Computed values

Within optB88-vdW//rev-vdW-DF2, the reaction Ru(C6H6)(chd)* → Ru(cyclo[CH2CHCHCHCHCH])(C6H6)* + H* on Ru(10-15) precovered with 5.9 NH per nm² (1.69 nm² cell, chd: 1,3-cyclohexadiene) (remark: the same calculation in rev-vdW-DF2 missed its lab check on clean surfaces' barriers; the layer rearranges into a higher form than its reference, and a lower one may exist; the barrier may be far too high, as the path may not begin at the reactant's lowest pose; the search may have missed a lower arrangement of the layer; DFT didn't follow the whole path) is found to have an activation energy from the adsorbed reactant of 1.07 eV.
Within r²SCAN with HSE06 band edges, Bi on Mg's site in MgZnO2 in Pmc21 (an ordered alloy, with the pure elements as reservoirs) (remark: not checked against measurements) is found to have a defect formation enthalpy with the Fermi energy at midgap of 4.12 eV and a ground-state defect charge for E_F − E_V = E_g/2 of 1 e.
Beryllium diffusion via vacancies in niobium monocarbide in Fm-3m (substituting for Nb, as a complex with a vacant Nb site) was studied in r²SCAN (remark: this method missed its lab check), where its activation energy for diffusion with a frozen-in vacancy concentration equals 3.38 eV.
An O atom (neighbours Ga at 1.82 Å (which has 4 O), Ga at 1.89 Å (5 O), Ga at 1.97 Å (6 O)) in amorphous In-Ga oxide (In:Ga = 1:5) (defect-free, quenched sample 7, 1 eV broadening, energy scale calibrated to ZnO's measured peak) was studied in r²SCAN with half a core hole (remark: not checked against measurements; a learned potential made the glass), where its O K-edge absorption intensity at the top of peak 1 of 3 (as a cross section) equals 0.89 Mb, its σ_peak (O K-edge, 2nd of 3 peaks) equals 0.95 Mb and its photoabsorption cross-section σ at the 3rd of 3 O K-edge peaks equals 1.06 Mb.